Simulation summary

When an inhibitor layer of HCOOH (bound by HCOOH + NH2* → CHO2* + NH3) on a-Si3N4 slab terminated by NH2 (4.3 nm⁻²) and NH (4.3 nm⁻²) (slab cell with a surface area of 1.16 nm²) is calculated with rev-vdW-DF2//r²SCAN+rVV10 (remark: r2SCAN+rVV10 missed its lab check on layers' densities and losses; one patch of a glass that a learned potential made; the slab has a lower form), the number of molecules per unit area at saturation (until sites run out or further molecules gain over 0.6 eV less than the first) is 4.3 molecules per nm².